Calculated properties

- monoclinic HfO2 in P21/c, Zr on Hf's site next to interstitial O, charge +1, spin 1/2, about C1 symmetry: HSE (remark: this charge is never the stable one) total spin-up minus spin-down population of the Hf atoms -0.01 electrons, total spin-up minus spin-down population of the O atoms 1.03 electrons, total spin-up minus spin-down population of the Zr atoms -0.01 electrons